Formula & Space group & Theory & Energy of the lowest opposite-spin conduction state above the conduction band minimum [eV] & Energy separation to the next conduction band at the CBM [eV] & Smallest separation ΔE$_{min}$ to the next band for near-edge hole states [eV] & m$_h$* along the lightest direction [m₀] & Hole effective mass in the heaviest direction [m₀] & Splitting between the spin-up and spin-down valence band maxima [eV] \\
\hline
Lu2Sn2O7 & Imma & a calculation of effective masses (r²SCAN on HSE06's structure, without spin-orbit coupling) & 0.00 & 2.35 & 0.00 & 0.66 & 4.07 & 0.00 \\
HfAs$_2$O$_7$ (hafnium pyroarsenate) & P2$_1$/c, monoclinic & a calculation of effective masses (r²SCAN on HSE06's structure, without spin-orbit coupling) & 0.00 & 0.32 & 0.00 & 7.13 & 16.75 & 0.00 \\
Pb$_2$OF$_2$ & P4$_2$/nmc, tetragonal & a calculation of effective masses (r²SCAN on HSE06's structure, without spin-orbit coupling) & 0.00 & 0.61 & 0.00 & 5.21 & 8.05 & 0.00 \\